Computed values

Calculations on amorphous B53Ca20Si18Al9 oxide with r2SCAN+rVV10 (remark: a learned potential made the glass) yield a density (d) of 2.436 g/cc, an E-modulus of 57.638 GPa, an average cation coordination number of 4.091, a mean bond length of 1.802 Å and an E_form of -2.859 eV/atom. Calculations on amorphous Hf83Ti9Zr8 oxide with r2SCAN+rVV10 (remark: a learned potential made the glass) yield a mass per unit volume of 8.63 g/cc. Calculations on non-crystalline 78In2O3-22Ga2O3 (mol%) with r2SCAN+rVV10 (remark: a learned potential made the glass) yield a mass per unit volume of 6.58 g/cc. Calculations on amorphous Hf81La19 oxide with r2SCAN+rVV10 (remark: a learned potential made the glass) yield a density (d) of 8.734 g/cc, an E-modulus of 132.991 GPa, an average cation coordination number of 6.466, a mean bond length of 2.186 Å and an E_form of -3.755 eV/atom.